DFT results

| crystal | symmetry | system | functional | remark | result |
|---|---|---|---|---|---|
| AlAs | - | nearest-neighbor H$_\text{i}$–Si$_\text{Al}$ pair, charge 0, atom: Si with 1 H at 1.55 Å and 4 As at 2.39 to 2.84 Å, part of the defect | r2SCAN ΔSCF | such values missed their lab check; one k-point can split like atoms by about 0.3 eV; the frozen core may make Si's shifts 10 to 20% too large; less sure, as charge may have moved towards the hole | Si 2p BE shift referenced to the silicon-on-aluminum defect with charge +1 -0.76 eV; final-state screening term in ΔE$_B$(Si 2p) relative to Si_Al(q = +1) 0.07 eV |
| [Ga(H$_2$O)$_6$]3+ + C$_5$H$_{10}$NO$_2$S- = [Ga(C$_5$H$_{10}$NO$_2$S)(H$_2$O)$_4$]2+ + 2 H$_2$O (aqueous) | - | ligand, in any protonation state: L-methioninate | ωB97M-V/C-PCM//B3LYP-D4 with no outer waters | the same calculation in ωB97M-V/SMD missed its lab check | log10 of the stability constant at 25 °C 31.2 |
| reaction Si(SiH$_3$)F$_2$-SiH$_3$ + OH⁻ (Si-Si cleavage, aqueous, Si cluster model) | - | associative path, 1 extra explicit water, 1 M etchant | r2SCAN-D4/SMD//B3LYP-D4 | this method missed its lab check; with so few waters the barrier may be far off | ΔG‡ at 25 °C (maximum rise in G from the reactants or any prior minimum) 40.3 kJ/mol; log10 of the reaction rate per bond in 1/s from the Eyring equation at 25 °C with 1 M etchant 5.7 |
| the gas-phase ligand exchange WBr5 + AlCl3 → WBr4Cl + AlBrCl2 | - | - | collision-limit rate theory on r2SCAN-D4//ωB97X-D3(BJ) | not checked against measurements; no saddle was found, and the real rate may be far lower; strong spin-orbit coupling is left out | log10 of an upper limit on the rate constant (cm³ molecule⁻¹ s⁻¹) at 100 °C in the high-pressure limit -9.8; log10 of an upper limit on the rate constant (cm³ molecule⁻¹ s⁻¹) at 200 °C in the high-pressure limit -9.8; log10 of an upper limit on the rate constant (cm³ molecule⁻¹ s⁻¹) at 300 °C in the high-pressure limit -9.7; log10 of an upper limit on the rate constant (cm³ molecule⁻¹ s⁻¹) at 400 °C in the high-pressure limit -9.7 |
| solid Ti(C16H29Si)(C7H7) (C16H29Si has SMILES Cc1c(C(C)C)c(C(C)C)c(C)[c-]1[Si](C)(C)C, C7H7 has SMILES C1=CC=C[CH-]C=C1) | - | molecular crystal, space group Cmce, 4 formula units per primitive cell, hypothetical packing copied from the Zr analogue | r2SCAN+rVV10//rev-vdW-DF2 | the same calculation in rev-vdW-DF2 missed its lab check on differences between like compounds | electronic sublimation energy (no vibrational corrections) 138.8 kJ/mol; sublimation enthalpy at 298 K, estimated as the static lattice energy magnitude minus 2RT 133.9 kJ/mol |
| HNMe2 adsorbed on fluorinated α-Al2O3(0001), with 5.1 terminal F and 5.1 bridging F per nm² | - | coverage 0.73 per nm², intact | rev-vdW-DF2//r2SCAN+rVV10 | not checked against measurements; a bond of the surface opens | ΔE$_{ads}$ (negative means binding) -1.73 eV |
| aqueous-phase W–O bond scission in the WO$_3$ cluster model WO$_2$(OH)-OWO$_2$OH by HO$_2$⁻ without O–O cleavage in the anion | - | 3 additional explicit water molecules, 1 M etchant, pathway in which the metal first binds the incoming group | LC-ωPBE-D3(BJ)/SMD//B3LYP-D4 | this method missed its lab check; includes the metal's uptake of water; the metal may hold too few waters; forms with a further bridge, which can be much lower, were left out | reactant-complex free energy at 25 °C, referenced to the free reactants -113.8 kJ/mol; Gibbs free energy of the first transition state (W-O bond formation) relative to the separated reactants at 25 °C -96.3 kJ/mol; intermediate free energy referenced to the free reactants (bond not yet broken, entering group other than water bonded to the metal, 25 °C) -100.7 kJ/mol; Gibbs free energy of TS2 (W–O bond cleavage) relative to the separated reactants at 25 °C -66.6 kJ/mol; free energy of the product complex with respect to the isolated reactants at 25 °C -77.4 kJ/mol |
| AlN | P63mc | ordered alloy with Sb on 1 of 8 N sites, wurtzite structure, neutral Al8N7Sb cell of symmetry P3m1, in shear on (10-10) along [-12-10], other stresses relaxed | r²SCAN | - | relative volume change at 1.4% shear strain 0.0 %; relative volume change at 3.5% shear strain 0.0 %; relative volume change at 7% shear strain -0.1 %; relative volume change at 10.5% shear strain -0.2 %; relative volume change at 14% shear strain -0.5 %; relative volume change at 17.5% shear strain -0.8 % |
| SnSSe/HfSe$_2$ heterobilayer (top/bottom) in AbC/CaB stacking, upper layer Se-Sn-S bottom to top | - | stacking notation starts at the bottom, capitals mark anions, common in-plane lattice imposed on the layers | r2SCAN+rVV10 | not checked against measurements | stacking energy relative to AbC AbC 77.01 meV per unit cell; d$_{int}$ (distance between the layers' facing atomic planes) 3.780 Å; potential step (top vacuum minus bottom vacuum) -226.9 mV |
| gas-phase formation of Ga(CH$_3$)$_2$Br and CH$_4$ from Ga(CH$_3$)$_3$ and HBr by protonolysis | - | - | transition-state theory with Eckart tunneling on ωB97M-V//ωB97X-D3(BJ) | this method missed its lab check on rates | log₁₀[k$_∞$(100 °C)/(cm³ molec⁻¹ s⁻¹)] -15.7; log₁₀[k$_∞$(200 °C)/(cm³ molec⁻¹ s⁻¹)] -15.1; log₁₀[k$_∞$(300 °C)/(cm³ molec⁻¹ s⁻¹)] -14.7; log₁₀[k$_∞$(400 °C)/(cm³ molec⁻¹ s⁻¹)] -14.4 |
| perovskite-phase SrHfO$_3$ with Zn occupying 1 of the Sr sites in 8 formula units | - | σ = 0, SG Pm, a$_{pc}$ ≤ b$_{pc}$ ≤ c$_{pc}$, single-domain, T = 0 K, constant strain | PBEsol | the same calculation in r2SCAN+rVV10 missed its lab check | average static permittivity ⟨ε$_s$⟩ 26.8; ε$_a$(0) 26.8; static relative permittivity along the b axis 26.9; static dielectric tensor component ε$_{cc}$ 26.7 |
| the reaction SiCl2CH2CHCH2* → SiClCH2CHCH2* + Cl* on Co/Si-terminated CoSi2(110) | - | - | r2SCAN+rVV10//rev-vdW-DF2 | not checked against measurements; the surface itself rearranges | reaction energy for separately adsorbed reactants and products 0.03 eV |
| luzonite Ga$_3$AlAs$_4$ | - | vanadium at the aluminum position, atomically ordered alloy, each species in equilibrium with its pure elemental phase | rev-vdW-DF2 with HSE06 band edges | not checked against measurements | defect formation energy E^f for a mid-gap Fermi level 1.65 eV; lowest-formation-energy charge state at midgap 0.00 e |
| Nb | Im-3m | Sb migration by the vacancy mechanism, on Nb's site, paired with a vacancy of Nb | PBEsol on r2SCAN geometries | the same calculation in r2SCAN missed its lab check on differences between solutes | diffusion activation energy at the equilibrium vacancy concentration 3.24 eV; diffusion activation energy at constant vacancy concentration 0.38 eV |
| N$_2$* → 2 N* on Ir(100) | - | - | RPBE//rev-vdW-DF2 | - | forward barrier E$_a$,fwd, referenced to the adsorbed reactant 1.52 eV; transition-state energy referenced to the vapor-phase reactant 1.25 eV |
| amorphous In-Ga-Zn oxide (In:Ga:Zn = 1:4:1) | - | 12 Zn atoms, defect-free, quenched sample 8 | r²SCAN | not checked against measurements; a learned potential made the glass | site-to-site standard deviation of the initial-state zinc 1s core-level shift 0.28 eV; lowest initial-state Zn 1s core-level shift (CLS) with respect to the mean binding energy -0.49 eV; maximum initial-state Zn 1s binding-energy shift relative to the mean over these atoms 0.43 eV |